Formula & Case & Method & Remark & Stable charge with the Fermi level at the VBM of 3C-SiC [e] & Stable charge with the Fermi level at the CBM of 3C-SiC [e] \\
\hline
an O dangling bond (backed by one Si) near the interface of SiO2 on 3C-SiC(001) & 3.6 Å into the amorphous SiO2 from interface 1 & TASK & one site in one model; shallow levels aren't counted; its depth differs with its charge & 0.00 & -1 \\